Crystal, Theory, Remark, Result
"non-crystalline germanium-tellurium-selenium (33 at.% Ge, 8 at.% Te and 59 at.% Se)", r2SCAN+rVV10, a learned potential made the glass, harmonic specific heat at 100 K 0.210 kJ/(kg K); harmonic specific heat at 150 K 0.252 kJ/(kg K); harmonic specific heat at 200 K 0.274 kJ/(kg K); harmonic specific heat at 250 K 0.285 kJ/(kg K); harmonic specific heat at 300 K 0.292 kJ/(kg K); harmonic specific heat at 400 K 0.299 kJ/(kg K)
"non-crystalline germanium-tellurium-selenium (42 at.% Ge, 29 at.% Te and 29 at.% Se)", r2SCAN+rVV10, a learned potential made the glass, harmonic specific heat at 100 K 0.204 kJ/(kg K); harmonic specific heat at 150 K 0.237 kJ/(kg K); harmonic specific heat at 200 K 0.252 kJ/(kg K); harmonic specific heat at 250 K 0.260 kJ/(kg K); harmonic specific heat at 300 K 0.265 kJ/(kg K); harmonic specific heat at 400 K 0.269 kJ/(kg K)
"an amorphous solid of 10.0% Ga, 30.0% Ge, 60.0% Se by atoms", r2SCAN+rVV10, a learned potential made the glass, harmonic specific heat at 500 K 0.321 kJ/(kg K); harmonic specific heat at 600 K 0.323 kJ/(kg K)
amorphous Sn42Ga38Zn20 oxide, r2SCAN+rVV10, a learned potential made the glass, harmonic specific heat at 100 K 0.180 kJ/(kg K); harmonic specific heat at 150 K 0.268 kJ/(kg K); harmonic specific heat at 200 K 0.337 kJ/(kg K); harmonic specific heat at 250 K 0.389 kJ/(kg K); harmonic specific heat at 300 K 0.427 kJ/(kg K); harmonic specific heat at 400 K 0.476 kJ/(kg K)
non-crystalline Ti30.6Sr4.2O65.3, r2SCAN+rVV10, a learned potential made the glass, harmonic specific heat at 100 K 0.237 kJ/(kg K); harmonic specific heat at 150 K 0.378 kJ/(kg K); harmonic specific heat at 200 K 0.491 kJ/(kg K); harmonic specific heat at 250 K 0.575 kJ/(kg K); harmonic specific heat at 300 K 0.638 kJ/(kg K); harmonic specific heat at 400 K 0.719 kJ/(kg K)
"non-crystalline germanium-selenium-sulfur (16 at.% Ge, 75 at.% Se and 9 at.% S)", r2SCAN+rVV10, a learned potential made the glass, harmonic specific heat at 100 K 0.227 kJ/(kg K); harmonic specific heat at 150 K 0.273 kJ/(kg K); harmonic specific heat at 200 K 0.297 kJ/(kg K); harmonic specific heat at 250 K 0.310 kJ/(kg K); harmonic specific heat at 300 K 0.318 kJ/(kg K); harmonic specific heat at 400 K 0.326 kJ/(kg K)
non-crystalline Sn24.9Al10.2O65, r2SCAN+rVV10, a learned potential made the glass, harmonic specific heat at 100 K 0.159 kJ/(kg K); harmonic specific heat at 150 K 0.249 kJ/(kg K); harmonic specific heat at 200 K 0.323 kJ/(kg K); harmonic specific heat at 250 K 0.380 kJ/(kg K); harmonic specific heat at 300 K 0.423 kJ/(kg K); harmonic specific heat at 400 K 0.479 kJ/(kg K)
non-crystalline Hf22Ti7.5Nb3.3O67.2, r2SCAN+rVV10, a learned potential made the glass, harmonic specific heat at 500 K 0.391 kJ/(kg K); harmonic specific heat at 600 K 0.404 kJ/(kg K)
non-crystalline La20.7Ta13.8O65.5, r2SCAN+rVV10, a learned potential made the glass, harmonic specific heat at 500 K 0.353 kJ/(kg K); harmonic specific heat at 600 K 0.363 kJ/(kg K)
"amorphous iron-nickel-boron (71 at.% Fe, 16 at.% Ni and 13 at.% B)", r²SCAN, a learned potential made the glass, harmonic specific heat at 500 K 0.469 kJ/(kg K); harmonic specific heat at 600 K 0.476 kJ/(kg K)
amorphous C72Si28 at 2.176 g/cm³, r2SCAN+rVV10, a learned potential made the glass, harmonic specific heat at 100 K 0.203 kJ/(kg K); harmonic specific heat at 150 K 0.370 kJ/(kg K); harmonic specific heat at 200 K 0.526 kJ/(kg K); harmonic specific heat at 250 K 0.663 kJ/(kg K); harmonic specific heat at 300 K 0.780 kJ/(kg K); harmonic specific heat at 400 K 0.963 kJ/(kg K)
Zr₀.₆₄Lu₀.₁₈La₀.₁₃Hf₀.₀₅O₁.₈₄₅ glass, r2SCAN+rVV10, a learned potential made the glass, harmonic specific heat at 100 K 0.159 kJ/(kg K); harmonic specific heat at 150 K 0.240 kJ/(kg K); harmonic specific heat at 200 K 0.301 kJ/(kg K); harmonic specific heat at 250 K 0.346 kJ/(kg K); harmonic specific heat at 300 K 0.378 kJ/(kg K); harmonic specific heat at 400 K 0.417 kJ/(kg K)
"non-crystalline tin-germanium-sulfur (15 at.% Sn, 50 at.% Ge and 35 at.% S)", r2SCAN+rVV10, a learned potential made the glass, harmonic specific heat at 500 K 0.372 kJ/(kg K); harmonic specific heat at 600 K 0.375 kJ/(kg K)
non-crystalline In20.2Ga7.7Sn5.1W3.7O63.2, r2SCAN+rVV10, a learned potential made the glass, harmonic specific heat at 100 K 0.165 kJ/(kg K); harmonic specific heat at 150 K 0.240 kJ/(kg K); harmonic specific heat at 200 K 0.297 kJ/(kg K); harmonic specific heat at 250 K 0.340 kJ/(kg K); harmonic specific heat at 300 K 0.371 kJ/(kg K); harmonic specific heat at 400 K 0.411 kJ/(kg K)
non-crystalline Ti27Ba9.5O63.5, r2SCAN+rVV10, a learned potential made the glass, harmonic specific heat at 100 K 0.218 kJ/(kg K); harmonic specific heat at 150 K 0.326 kJ/(kg K); harmonic specific heat at 200 K 0.410 kJ/(kg K); harmonic specific heat at 250 K 0.473 kJ/(kg K); harmonic specific heat at 300 K 0.519 kJ/(kg K); harmonic specific heat at 400 K 0.579 kJ/(kg K)
amorphous Ge34Ga20Te30Se16, r2SCAN+rVV10, a learned potential made the glass, harmonic specific heat at 100 K 0.201 kJ/(kg K); harmonic specific heat at 150 K 0.237 kJ/(kg K); harmonic specific heat at 200 K 0.253 kJ/(kg K); harmonic specific heat at 250 K 0.262 kJ/(kg K); harmonic specific heat at 300 K 0.267 kJ/(kg K); harmonic specific heat at 400 K 0.272 kJ/(kg K)
amorphous Si57C43 at 2.589 g/cm³, r2SCAN+rVV10, a learned potential made the glass, harmonic specific heat at 100 K 0.188 kJ/(kg K); harmonic specific heat at 150 K 0.365 kJ/(kg K); harmonic specific heat at 200 K 0.523 kJ/(kg K); harmonic specific heat at 250 K 0.654 kJ/(kg K); harmonic specific heat at 300 K 0.756 kJ/(kg K); harmonic specific heat at 400 K 0.896 kJ/(kg K)
"non-crystalline tin-germanium-silicon-tellurium (12 at.% Sn, 29 at.% Ge, 9 at.% Si and 50 at.% Te)", r2SCAN+rVV10, a learned potential made the glass, harmonic specific heat at 500 K 0.241 kJ/(kg K); harmonic specific heat at 600 K 0.243 kJ/(kg K)
"non-crystalline gallium-selenium-sulfur (9 at.% Ga, 82 at.% Se and 9 at.% S)", r2SCAN+rVV10, a learned potential made the glass, harmonic specific heat at 100 K 0.235 kJ/(kg K); harmonic specific heat at 150 K 0.278 kJ/(kg K); harmonic specific heat at 200 K 0.300 kJ/(kg K); harmonic specific heat at 250 K 0.312 kJ/(kg K); harmonic specific heat at 300 K 0.319 kJ/(kg K); harmonic specific heat at 400 K 0.327 kJ/(kg K)
"non-crystalline germanium-tellurium-selenium (39 at.% Ge, 21 at.% Te and 40 at.% Se)", r2SCAN+rVV10, a learned potential made the glass, harmonic specific heat at 100 K 0.205 kJ/(kg K); harmonic specific heat at 150 K 0.242 kJ/(kg K); harmonic specific heat at 200 K 0.259 kJ/(kg K); harmonic specific heat at 250 K 0.269 kJ/(kg K); harmonic specific heat at 300 K 0.274 kJ/(kg K); harmonic specific heat at 400 K 0.280 kJ/(kg K)
non-crystalline Al19Hf8.8Zr5.8Ti2.9O63.5, r2SCAN+rVV10, a learned potential made the glass, harmonic specific heat at 500 K 0.570 kJ/(kg K); harmonic specific heat at 600 K 0.595 kJ/(kg K)
"non-crystalline arsenic-antimony-selenium (19 at.% As, 22 at.% Sb and 59 at.% Se)", r2SCAN+rVV10, a learned potential made the glass, harmonic specific heat at 500 K 0.280 kJ/(kg K); harmonic specific heat at 600 K 0.282 kJ/(kg K)
amorphous Hf59Ti41 oxide, r2SCAN+rVV10, a learned potential made the glass, harmonic specific heat at 500 K 0.422 kJ/(kg K); harmonic specific heat at 600 K 0.437 kJ/(kg K)
amorphous Ta55Hf27Al18 oxide, r2SCAN+rVV10, a learned potential made the glass, harmonic specific heat at 100 K 0.128 kJ/(kg K); harmonic specific heat at 150 K 0.190 kJ/(kg K); harmonic specific heat at 200 K 0.240 kJ/(kg K); harmonic specific heat at 250 K 0.278 kJ/(kg K); harmonic specific heat at 300 K 0.307 kJ/(kg K); harmonic specific heat at 400 K 0.346 kJ/(kg K)
non-crystalline Si25.7Al7.7Ca1.8O64.8, r2SCAN+rVV10, a learned potential made the glass, harmonic specific heat at 100 K 0.265 kJ/(kg K); harmonic specific heat at 150 K 0.419 kJ/(kg K); harmonic specific heat at 200 K 0.548 kJ/(kg K); harmonic specific heat at 250 K 0.655 kJ/(kg K); harmonic specific heat at 300 K 0.745 kJ/(kg K); harmonic specific heat at 400 K 0.880 kJ/(kg K)
non-crystalline Ti20.3Si13O66.7, r2SCAN+rVV10, a learned potential made the glass, harmonic specific heat at 500 K 0.867 kJ/(kg K); harmonic specific heat at 600 K 0.911 kJ/(kg K)
"non-crystalline germanium-silicon-tellurium (26 at.% Ge, 23 at.% Si and 51 at.% Te)", r2SCAN+rVV10, a learned potential made the glass, harmonic specific heat at 500 K 0.269 kJ/(kg K); harmonic specific heat at 600 K 0.271 kJ/(kg K)
"non-crystalline tin-germanium-antimony-tellurium (15 at.% Sn, 50 at.% Ge, 5 at.% Sb and 30 at.% Te)", r2SCAN+rVV10, a learned potential made the glass, harmonic specific heat at 500 K 0.250 kJ/(kg K); harmonic specific heat at 600 K 0.251 kJ/(kg K)
"amorphous tungsten-iridium-iron (58 at.% W, 37 at.% Ir and 5 at.% Fe)", r²SCAN, a learned potential made the glass; some cells are partly ordered, harmonic specific heat at 100 K 0.100 kJ/(kg K); harmonic specific heat at 150 K 0.118 kJ/(kg K); harmonic specific heat at 200 K 0.126 kJ/(kg K); harmonic specific heat at 250 K 0.130 kJ/(kg K); harmonic specific heat at 300 K 0.133 kJ/(kg K); harmonic specific heat at 400 K 0.135 kJ/(kg K)
non-crystalline Si19.1Mg10.3Y8.8O61.8, r2SCAN+rVV10, a learned potential made the glass, harmonic specific heat at 500 K 0.814 kJ/(kg K); harmonic specific heat at 600 K 0.856 kJ/(kg K)
amorphous Ge32As7Se61, r2SCAN+rVV10, a learned potential made the glass, harmonic specific heat at 100 K 0.218 kJ/(kg K); harmonic specific heat at 150 K 0.264 kJ/(kg K); harmonic specific heat at 200 K 0.287 kJ/(kg K); harmonic specific heat at 250 K 0.300 kJ/(kg K); harmonic specific heat at 300 K 0.307 kJ/(kg K); harmonic specific heat at 400 K 0.315 kJ/(kg K)
amorphous Si81La10B9 oxynitride with 77% N, r2SCAN+rVV10, a learned potential made the glass, harmonic specific heat at 100 K 0.174 kJ/(kg K); harmonic specific heat at 150 K 0.298 kJ/(kg K); harmonic specific heat at 200 K 0.411 kJ/(kg K); harmonic specific heat at 250 K 0.509 kJ/(kg K); harmonic specific heat at 300 K 0.593 kJ/(kg K); harmonic specific heat at 400 K 0.719 kJ/(kg K)